First-principles data

We ran HSE06 on silicon-site boron complexed with oxygen on the nitrogen site in sinoite (N₂OSi₂) (lowest-energy configuration for each charge state) (remark: the supercell may bias an open shell's anisotropy; not checked against measurements) and found that its lowest principal value of the force dipole tensor at defect charge q = +1, Fermi level at the top of the valence band (positive when it dilates the crystal) is -13.9 eV, its middle principal elastic dipole moment at charge +1, Fermi level at VBM (sign convention: positive expands the crystal) is -8.4 eV and its most positive principal value of the elastic dipole tensor for charge state +1, Fermi level pinned at the VBM (positive for an expansive defect) is 0.8 eV.